Simulation summary

compound; space group; functional; result
tetragonal C₃₂H₃₂ClN₄O₄Ru₂; I4̄; r2SCAN+rVV10; "K/μ 2.65; compressional wave velocity 3.73 km/s; transverse wave speed c_T 1.87 km/s; mean sound velocity v_m 2.09 km/s; characteristic Debye temperature Θ 293 K; κ_min 0.92 W/(m K)"
tetragonal CsCaICl₂; P4/mmm; r2SCAN+rVV10; E_form -2.38 eV/atom
monoclinic SrRhBi; P2₁/m; r2SCAN+rVV10; density of states at the Fermi level 0.43 per eV per atom
Ag2MnGeS4; Pna21; HSE06; computed band gap 2.33 eV
tetragonal La₅Mg₄Zn₄; I4/m; r²SCAN; "mean La Bader volume 29.4 Å³; mean Mg Bader volume 12.1 Å³; mean Zn Bader volume 36.8 Å³"
hexagonal Mg₂In; P6̄2m; r²SCAN; "absorption cross section per unit volume of a small sphere in water from 400 to 700 nm 6.2 μm²/μm³; absorption cross section per unit volume of a small sphere in water from 700 to 1350 nm 2.3 μm²/μm³"
trigonal IrPt₂; P3̄m1; r²SCAN; "Re ε_r at 633 nm wavelength -26; optical dielectric constant (imaginary part, 633 nm) 23"
tetragonal Zr₃SiO₈; I4̄2m; GW (G0W0 from r2SCAN); "computed minimum direct band gap 6.35 eV; quasiparticle residue at the top of the valence band 0.77; QP weight at the CBM 0.82; computed band gap including spin-orbit coupling 6.15 eV; computed minimum direct band gap with spin-orbit coupling 6.34 eV"
K2Ag3Br8; C2/m; r2SCAN+rVV10; "EFG tensor eigenvalue V_zz for K 1.15 ×10²¹ V/m²; asymmetry parameter η of the K EFG tensor 0.61; abs(C_Q) for K 1.67 MHz; maximum potassium nuclear quadrupole resonance (NQR) frequency 0.886 MHz"
C14H8Cl2N4O2; C2/m; r2SCAN+rVV10 shifted to the HSE06 gap; "direct optical absorption onset E_onset at 1 μm⁻¹ 4.88 eV; computed absorption onset relative to the band gap 0.26 eV; direct optical absorption onset E_onset at 10 μm⁻¹ 5.24 eV; absorption coefficient at 589 nm from direct transitions 0.00 per μm; ideal solar cell efficiency η (thickness L = 0.5 μm, direct absorption) 0.0 %"
trigonal BaSrH₃Br; P3m1; r²SCAN; electron effective mass 0.58 m_e
tetragonal Ba₂Pd₄Ga₃Si; P4̄m2; r²SCAN; "R(450 nm) 50 %; R(550 nm) 66 %; R(633 nm) 69 %; R(650 nm) 70 %"